Calculated properties

[RPBE//r²SCAN+rVV10] clean Ru(0001) slab, etch step O3(g) → O (on 3 Ru) + O2 (on 3 Ru) (O3 breaking its O-O bond), 1.01 nm² cell (remark: not checked against measurements): ΔE_rxn (separated reactants → product) = -5.39 eV
[optB88-vdW//r²SCAN+rVV10] Mo(110) (clean surface), reaction Mo(NtBu)2(NMe2)2 → Mo(NtBu)2(NMe2)* + NMe2* (Mo(NtBu)2(NMe2)2 = bis(tert-butylimido)bis(dimethylamido)molybdenum) at a full inhibitor layer of trimethoxy(propyl)silane (bound by Si(nPr)(OMe)3 → SiC5H13O2* + CH2O* + ½ H2; 2.0 per nm²), less one molecule per cell,, 1.54 nm² cell (remark: not checked against measurements; the inhibitors move aside, over an unknown barrier): final-state energy with products adsorbed, relative to reactants at infinite separation = -1.50 eV